[vdW-DF] WZrTe4 [Cmm2, #35]: density of states within about 0.2 eV of the Fermi level = 0.568 states/eV per atom
[PBE0-1/3] Mg2AuInS4 [I-42m, #121], (001) plane strained biaxially by +3%: theoretical smallest direct gap = 3.448 eV
[PET-MAD-S 1.6 (machine-learned potential)] SrInAlF6 [P312, #149]: lowest optical phonon at the zone centre (negative if imaginary) = -35.60 cm⁻¹
[WC] LaCuGa3 [I4mm, #107], +2% uniaxial strain parallel to [110]: density of states within about 0.2 eV of the Fermi level = 0.336 states/eV per atom, energy relative to the unstrained cell = 2.464 meV/atom, uniaxial stress, positive in tension = 2.059 GPa
[vdW-DF-cx] Hf3Ti2S5Se5 [Cm], -2% biaxial strain in the (010) plane: density of states within about 0.4 eV of the Fermi level = 0.224 states/eV per atom
[HSE06+BSE] Hg2Be2S3Te [Cm, #8]: median energy of the optical transitions = 4.844 eV
[r2SCAN] Nb8Re [I4/mmm, #139]: density of states within about 0.2 eV of the Fermi level = 1.118 states/eV per atom, shear modulus (Hill average) = 25.68 GPa, Young's modulus (Hill average) = 73.74 GPa, elastic constant C11 = 275.9 GPa, elastic constant C12 = 134.0 GPa, elastic constant C13 = 157.7 GPa
[LDA] In3Al2N4Sb [R3m, #160], 3 GPa: density of states within about 0.2 eV of the Fermi level = 0.168 states/eV per atom
[r²SCAN+D3(BJ)] TaPt3Se8 [C2/m, #12], +0.8% uniaxial strain parallel to [001]: volume = 22.2 Å³ per atom
[RPA@r²SCAN] Zr2PtNiSi2 [R3m, #160]: formation energy = -0.88 eV per atom
[vdW-DF-cx] OsGaO4 [P21/c, #14], (100) plane strained biaxially by -1%: density of states within about 0.4 eV of the Fermi level = 0.545 states/eV per atom
[HSE06] CsO2Cl [Cmcm, #63], (100) plane strained biaxially by +3%: theoretical smallest direct gap = 4.426 eV, hole mass (harmonic mean over directions) = 2.374 m_e, energy relative to the unstrained cell = 1.727 meV/atom, mean in-plane stress, positive in tension = 0.480 GPa
[PBEsol] PuPd2Si2 [I4/mmm, #139] (remark: doubtful: the result may have an error that comes from the set-up or the analysis): largest spin moment on one atom = 4.846 μB
[PBEsol] KInF3 [R3, #146] (remark: doubtful): hole mass (harmonic mean over directions) = 1.927 m_e
[optPBE-vdW] TiIrCoAl [F-43m]: bulk modulus = 197 GPa
[r2SCAN] indium vanadate (InVO4) [I41/a, #88]: mean electron effective mass = 1.15 electron masses
[r2SCAN] In2MnZnF6 [Fm-3m, #225], -3% uniaxial strain parallel to [110]: net magnetic moment = 0.50 μB per atom
[HSE06+D3] C20H8Se2 [P21/c, #14]: theoretical band gap = 2.57 eV
[r2SCAN] Pt2NiCoAl6 [P3m1, #156]: formation energy = -0.78 eV per atom
[rev-vdW-DF2] GeBiSe [C2/m, #12]: volume = 29.7 Å³ per atom
[PET-OMat-S (machine-learned potential)] Ga2AlN3 [P3m1, #156], biaxially strained by +2% in the (0001) plane, cell otherwise fixed: energy relative to the unstrained cell = 12.29 meV/atom, mean in-plane stress, positive in tension = 8.340 GPa
[PBEsol] YAlTa2O8 [I-4, #82] (remark: doubtful): hole mass (harmonic mean over directions) = 1.660 m_e
[r2SCAN] Au2NiSn [P4/mmm, #123]: volume = 16.8 Å³ per atom
[PET-MAD-S 1.6 (machine-learned potential)] Ga2Al2N3P [R3m, #160]: elastic constant C44 = 74.77 GPa, Poisson's ratio (Hill average) = 0.285, Vickers hardness (empirical estimate) = 12.12 GPa, longitudinal speed of sound in a polycrystal = 7.846 km/s, transverse speed of sound in a polycrystal = 4.299 km/s, elastic Debye temperature = 611.1 K